Simulation summary

Calculations on a neutral vacancy on the oxygen sublattice (V_O) (site 5 of 10) in triclinic hilgardite (B5Ca2ClH2O10) [P1] (40-atom simulation cell, with respect to the elemental phases) with r²SCAN yield a ΔEf of 6.35 eV.
Calculations on a neutral H interstitial in Zr3ZnIn2 [P4/mmm] (24-atom cell, from the pure elements) with MACE-MPA-0 (machine-learned potential) yield a ΔEf of -0.06 eV.